Simulation summary

DFT-HSE06 predicts that Pt2S2ClF3 [P1] has a calculated band gap of 3.08 eV.